At the r2SCAN+D3(BJ) level, the mercury iodide HgI (I4/mmm) (at 0.5 GPa) shows an average electron effective mass of 0.20 m0.
According to LDA, CsLiTeBr4Cl2 (C2) has an average electron effective mass of 1.39 m0.
According to HSE06, the hafnium iron platinum antimonide Hf2FePtSb2 (I-42d) (-1.2% biaxial strain in the (001) plane) (remark: doubtful: the k-points may have missed a band edge, or a crossing of bands) has an average electron effective mass of 1.17 m0.
At the r2SCAN level, Al3PO7 (R3m) shows an average electron effective mass of 0.44 m0.
At the PBEsol level, Rb2InGaAs2O (Cm) (at 2 GPa) (remark: doubtful) shows an average electron effective mass of 0.15 m0.
At the HLE17 level, CaMgPH (R-3m) shows an average electron effective mass of 0.59 m0.
According to PBEsol, SnPb2TeO4Br2 (Amm2) (-1.2% biaxial strain in the (100) plane) has an average electron effective mass of 0.32 m0.
According to HSE06+D3, the mercury oxide HgO (P3_221) (-1% uniaxial strain along [11-20]) has an average electron effective mass of 1.20 m0.